adsorbed SiHCl3 on NiSi(111) (mixed Ni/Si termination, Ni precoverage 7.8 nm⁻²), lateral cell area: 1.16 nm² | r2SCAN+rVV10//rev-vdW-DF2 (remark: the same calculation in rev-vdW-DF2 missed its lab check on clean surfaces; an adsorbed state may be short-lived; it may split as it lands) | adsorption energy (negative if bound): -1.92 eV